Computed values

With r2SCAN, we obtain for an O atom (bonded to 4 Zn; 3.22 Å from the defect) at interstitial H (charge +1; as a hydroxyl; nearest metals Zn at 2.2 Å, Zn at 2.5 Å, Zn at 2.5 Å, In at 2.7 Å and Zn at 3.1 Å) in a-InGaZnO (In:Ga:Zn = 1:1:2) (remark: such values missed their lab check; a learned potential made the glass) a quadrupole coupling C_Q of ¹⁷O of -2.47 MHz and a field-gradient asymmetry η of 0.48.
Calculations on an O atom (bonded to 2 In, 1 Ga and 1 Zn; 3.01 Å from the defect) at an O vacancy holding one H (charge -1; as H on metal; the missing O was bonded to 1 Ga and 3 Zn; nearest metals Zn at 2.0 Å, Ga at 2.2 Å, Zn at 2.5 Å, Zn at 2.5 Å and Zn at 2.7 Å) in InGaZnO4 (amorphous, low density, 5.53 g/cm³) with LAK on r2SCAN geometries (remark: such values missed their lab check; a learned potential made the glass; it may ionize in a larger cell; metals trap two of the electrons, and in HSE06 such forms are almost never as stable as charge +1) yield a quadrupole coupling C_Q of ¹⁷O of -3.51 MHz.
Calculations on an O atom (bonded to 3 Ga; 2.66 Å from the defect) (the higher in coupling of 2 such) at an O vacancy holding one H (charge +1; as H on metal; the missing O was bonded to 3 Ga; nearest metals Ga at 1.7 Å, Ga at 1.9 Å, Ga at 2.5 Å, Ga at 3.1 Å and Ga at 3.5 Å) in am-Ga2O3 with LAK on r2SCAN geometries (remark: such values missed their lab check; a learned potential made the glass) yield a quadrupole coupling C_Q of ¹⁷O of 4.30 MHz.
Calculations on an O atom (bonded to 4 In at 2.08 to 2.42 Å) in amorphous In-Ga-O with In:Ga = 3:1 (pristine, quenched model 3) with r2SCAN (remark: such values missed their lab check; a learned potential made the glass) yield a quadrupole coupling C_Q of ¹⁷O of -3.23 MHz and a field-gradient asymmetry η of 0.35.
With HSE06 on r2SCAN geometries, we obtain for an O atom (bonded to 2 In and 2 Ga; 3.56 Å from the defect) at interstitial H (charge -1; as H on metal; nearest metals Zn at 1.6 Å, In at 2.3 Å, In at 2.6 Å, Ga at 3.4 Å and In at 3.6 Å) in a-InGaZnO (In:Ga:Zn = 2:2:1) (remark: such values missed their lab check; a learned potential made the glass; usually not the lowest form at this charge; the sign means little, as η is near 1) a quadrupole coupling C_Q of ¹⁷O of -2.70 MHz.
With LAK on r2SCAN geometries, we obtain for an O atom (bonded to 2 In and 2 Ga; to 2 In and 1 Ga without the defect; 3.24 Å from the defect) at an O vacancy holding one H (charge -1; as H on metal; the missing O was bonded to 2 In and 1 Ga; nearest metals In at 1.9 Å, In at 2.1 Å, Ga at 2.9 Å, In at 3.1 Å and Ga at 3.2 Å) in a-InGaZnO (In:Ga:Zn = 4:2:3) (remark: such values missed their lab check; a learned potential made the glass; it may ionize in a larger cell; metals trap two of the electrons, and in HSE06 such forms are almost never as stable as charge +1; includes a lasting rearrangement of the glass) a quadrupole coupling C_Q of ¹⁷O of 1.91 MHz.
Calculations on an O atom (bonded to 2 In and 1 Ga; 3.92 Å from the defect) at interstitial H (charge -1; as H on metal; nearest metals In at 1.8 Å, Zn at 1.8 Å, In at 3.0 Å, Zn at 3.1 Å and Zn at 3.2 Å) in a-InGaZnO (In:Ga:Zn = 2:1:2) with HSE06 on r2SCAN geometries (remark: such values missed their lab check; a learned potential made the glass; usually not the lowest form at this charge) yield a quadrupole coupling C_Q of ¹⁷O of 5.59 MHz.
With LAK on r2SCAN geometries, we obtain for an O atom (bonded to 2 In and 2 Zn at 2.04 to 2.25 Å) in amorphous In-Zn-O with In:Zn = 1:1 (pristine, quenched model 2) (remark: such values missed their lab check; a learned potential made the glass) a quadrupole coupling C_Q of ¹⁷O of -2.64 MHz.